DFT results

When a (11-20) film of YGa2 (about 13 Å thick, with Li for the outermost Ga) is calculated with WC, the work function is 3.58 eV.
We ran GGA-PBE on the (110) surface of FeRu (space group P4/mmm) (5.4 Å film) (remark: doubtful) and found that its work function is 4.59 eV.
We ran DFT-LDA on fluorite-type NiSi2(111) surface (slab thickness = 9.4 Å) and found that its work function is 4.70 eV. In the lab, NiSi2 (Fm-3m) shows a work function of 5.03 eV.
We ran GGA-PBEsol on Hf1 Mo1 N2(11-20) surface (space group P-6m2) (slab thickness = 6.0 Å) and found that its work function is 3.98 eV.